rhombohedral Bi2Se3(0001) with a hexagonal MoP(0001) overlayer by r2SCAN+rVV10 with HSE06 band edges (remark: this method failed a lab check: a barrier's change between two metals on one substrate) => hole barrier -0.115 eV
Co3Sc in contact with SiO2 by r2SCAN with HSE06 band edges (remark: a learned potential made the glass; doubtful) => hole barrier 5.65 eV
interface between Al0.7In0.3O1.5 and GaN by r2SCAN with hybrid band edges (remark: a learned potential made the glass) => hole barrier 1.48 eV
Co3Ni in contact with HfO2 by r2SCAN with HSE06 band edges (remark: a learned potential made the glass; doubtful) => hole barrier 3.56 eV
AlIr on amorphous Al2O3 by r2SCAN with HSE06 band edges (remark: a learned potential made the glass; doubtful) => hole barrier 4.20 eV
Ga3Al in contact with Al2O3 by r2SCAN with HSE06 band edges (remark: a learned potential made the glass; doubtful) => hole barrier 4.51 eV
tetragonal Pb2ZrTiO6(100) [perovskite (110)] with a tetragonal Y2BiO2(001) overlayer by r2SCAN+rVV10 with HSE06 band edges (remark: this method failed a lab check: a barrier's change between two metals on one substrate) => hole barrier 3.13 eV
interface between Nd2O3 and GaN by r2SCAN with hybrid band edges (remark: a learned potential made the glass; 4f levels left out) => hole barrier 0.129 eV
Ni in contact with HfO2 by r2SCAN with HSE06 band edges (remark: a learned potential made the glass; doubtful) => hole barrier 3.66 eV
BaCd on amorphous HfO2 by r2SCAN with HSE06 band edges (remark: a learned potential made the glass; doubtful) => hole barrier 4.69 eV
amorphous Al0.9Pr0.1O0.91N0.39 on GaN by r2SCAN with hybrid band edges (remark: a learned potential made the glass; 4f levels left out) => hole barrier -0.131 eV
cubic PbTe(100) with a tetragonal YSi2(001) overlayer by r2SCAN+rVV10 with HSE06 band edges (remark: this method failed a lab check: a barrier's change between two metals on one substrate) => hole barrier 0.374 eV
PtSi3 in contact with HfO2 by r2SCAN with HSE06 band edges (remark: a learned potential made the glass; doubtful) => hole barrier 4.07 eV
Pt3Ta in contact with HfO2 by r2SCAN with HSE06 band edges (remark: a learned potential made the glass; doubtful) => hole barrier 3.34 eV
Os in contact with SiO2 by r2SCAN with HSE06 band edges (remark: a learned potential made the glass; doubtful) => hole barrier 4.60 eV
AuNi on amorphous Al2O3 by r2SCAN with HSE06 band edges (remark: a learned potential made the glass; doubtful) => hole barrier 3.52 eV
amorphous Al0.9Nb0.1O1.6 on GaN by r2SCAN with hybrid band edges (remark: a learned potential made the glass) => hole barrier 1.33 eV
MnSi in contact with ZrO2 by r2SCAN with HSE06 band edges (remark: a learned potential made the glass; doubtful) => hole barrier 3.84 eV
orthorhombic PdSe2(001) with a hexagonal Re(10-10) overlayer by r2SCAN+rVV10 with HSE06 band edges (remark: this method failed a lab check: a barrier's change between two metals on one substrate) => hole barrier 0.340 eV
Hf3Nb on amorphous HfO2 by r2SCAN with HSE06 band edges (remark: a learned potential made the glass; doubtful) => hole barrier 4.30 eV
cubic PbSe(100) with a tetragonal Nb4N5(001) overlayer by r2SCAN+rVV10 with HSE06 band edges (remark: this method failed a lab check: a barrier's change between two metals on one substrate) => hole barrier 0.980 eV
Mo3Ti in contact with Al2O3 by r2SCAN with HSE06 band edges (remark: a learned potential made the glass; doubtful) => hole barrier 4.47 eV
Cd in contact with SiO2 by r2SCAN with HSE06 band edges (remark: a learned potential made the glass; doubtful) => hole barrier 5.42 eV
monolayer Bi2Te3 on ZrN(100) by r2SCAN+rVV10 with HSE06 band edges (remark: this method failed a lab check: a barrier's change between two contacts, against spectra) => hole barrier 1.71 eV